Formula  Case  Theory  Remark  Result
non-crystalline SiO2 with 4.1 surface OH per nm²  reaction O-H* + O-SiI3* → (O)2SiI2* + HI (later ligand exchange; following O-H* + SiI4 → O-SiI3* + HI; the grafted Si is bonded to one O of the surface), 1.45 nm² surface cell  transition-state theory on HSE06-D3(BJ)//r2SCAN+rVV10  r2SCAN+rVV10 missed its lab check on barriers; one patch of a glass that a learned potential made  decadic logarithm of the kinetic constant for passing over the barrier, k in s⁻¹, at 100 °C -6.8; decadic logarithm of the kinetic constant for passing over the barrier, k in s⁻¹, at 200 °C -3.0; decadic logarithm of the kinetic constant for passing over the barrier, k in s⁻¹, at 300 °C -0.4; decadic logarithm of the kinetic constant for passing over the barrier, k in s⁻¹, at 400 °C 1.3
OH-terminated Si(111) (one OH per top-layer Si)  etch step (*Si)3Si(OH) + HF(g) + HF(g) → (*Si)3SiF + HF(g) + H2O(g) (HF replacing OH, with a second HF as the proton's relay), 1.15 nm² surface cell  transition-state theory on HSE06-D3(BJ)//r2SCAN+rVV10  r2SCAN+rVV10 missed its lab check on barriers; a higher saddle may lie on the way; the products lie above the transition state  decadic logarithm of the barrier-crossing rate constant in s⁻¹ from the adsorbed state at 25 °C -7.1; decadic logarithm of the barrier-crossing rate constant in s⁻¹ from the adsorbed state at 250 °C 1.4; decadic logarithm of the barrier-crossing rate constant in s⁻¹ from the adsorbed state at 600 °C 6.0
H-terminated Ge(100)-(2×1) (one H per dimer atom)  etch step (*Ge)2(*GeH)GeH + H2O(g) → (*Ge)2GeH(OH) + *GeH2 (H2O breaking the Ge-Ge dimer bond), 1.28 nm² surface cell  transition-state theory on HSE06-D3(BJ)//r2SCAN+rVV10  r2SCAN+rVV10 missed its lab check on barriers  decadic logarithm of the barrier-crossing rate constant in s⁻¹ from the adsorbed state at 25 °C -11.8; decadic logarithm of the barrier-crossing rate constant in s⁻¹ from the adsorbed state at 250 °C -1.7
dimerized Si0.5Ge0.5(100)-(2×1) with all dimer atoms singly capped by chlorine  etch step (*Si)GeCl3 → *SiCl + GeCl2(g) (GeCl2 leaving; once the site has reacted with 2 HCl), Ge site with initial bond lengths Ge–Cl 2.15, 2.15, 2.15 Å and Ge–Si 2.43 Å, 2.15 and 2.43 Å bonds cleaved, 1.22 nm² cell  transition-state theory on RPBE//r2SCAN+rVV10  r2SCAN+rVV10 missed its lab check on barriers; includes the strain of a crowded layer; one random arrangement of the alloy  lg(k/s⁻¹) for surmounting the energy barrier at 25 °C 2.4; lg(k/s⁻¹) for surmounting the energy barrier at 250 °C 6.9; lg(k/s⁻¹) for surmounting the energy barrier at 600 °C 9.3